{"formula": "amorphous Zn2SiO4", "case": "reaction Zn-O + H2 → Zn-H + H-O of one molecule with one Zn-O bond, at one 1.87 Å bond picked as typical, with the attacked Zn bonded to 4 O, and the leaving O to 1 Si and 2 Zn at angles of 111° and 127° to the bond", "xc": "r²SCAN+rVV10", "remark": "a learned potential made the glass; reducing the cations instead may be far more favourable", "zero-point correction to the transition-state energy (relative to the free gas and the empty glass) [eV]": 0.12, "zero-point correction to the reaction energy (from the free gas and the empty glass) [eV]": 0.22}
{"formula": "α-cristobalite SiO2(101) surface with 4.9 single silanols/nm²", "case": "etch step (*NH)SiF2(CH3) + HF(g) + NH3(g) → *NH2 + NH3(g) + SiF3(CH3)(g) (HF breaking the last Si-N back bond, with NH3 as the proton's relay), lateral cell size: 1.63 nm²", "xc": "r²SCAN+rVV10", "zero-point correction to the transition-state energy (relative to the separated reactants) [eV]": 0.15, "zero-point correction to the reaction energy (from the separated reactants to the separated products) [eV]": 0.07}
{"formula": "Si32C16O48H32 supercell representing OSG (SiCOH) with one CH2 bridge per three oxygen bridges", "case": "reaction Si-O + CH3OH → Si-OCH3 + H-O of one molecule with one Si-O bond, attack on Si bonded to 3 O and 1 C, cleaving one typical 1.62 Å bond to O that bridges 2 Si at 133°", "xc": "r²SCAN+rVV10", "remark": "the glass is a bond-switching model; the highest of 2 saddles", "zero-point correction to the transition-state energy (relative to the free gas and the empty glass) [eV]": 0.01}
{"formula": "x = 1.75 composition of a-SiOₓ modeled by Si40O70", "case": "reaction Si-O + HCl → Si-Cl + H-O of one molecule with one Si-O bond, cleavage of one 1.65 Å bond selected for a low-lying TS, attacked Si coordinated to 3 O and 1 Si, departing O to 2 Si, bond angle 135° at that O", "xc": "r²SCAN+rVV10", "remark": "the glass is a bond-switching model; rough, as the saddle's unstable mode wasn't resolved", "zero-point correction to the transition-state energy (relative to the free gas and the empty glass) [eV]": 0.12}